Calculated properties

an O vacancy with 2 N in place of 2 O beside it near the interface of Al2O3 on GaN(0001) (0.8 Å into the amorphous Al2O3 from interface 1, the Ga face, (0001), of GaN against Al2O3) was studied in HISS (remark: one site in one model; shallow levels aren't counted; involves a charge at which two N have bonded as N2 or its anion; the defect moves or rebonds away from this site; includes a wider rearrangement of the stack), where its preferred charge state in the p-type limit (Fermi level at the GaN VBM) equals 4 e and its equilibrium charge state with E_F at the conduction band edge of GaN equals 0.00 e.

a Ga dangling bond with three N back-bonds plus an added O atom near the interface between Si3N4 and the polar faces of GaN (Si3N4/GaN interface 1, gallium-polar (0001) orientation of the GaN, 0.6 Å into the GaN) was studied in TASK (remark: one site in one model; shallow levels aren't counted; a lower structure may be missing; the passivant also bonds to other atoms; the defect moves or rebonds away from this site), where its preferred charge state in the p-type limit (Fermi level at the GaN VBM) equals 1 e and its equilibrium charge state with E_F at the conduction band edge of GaN equals -1 e.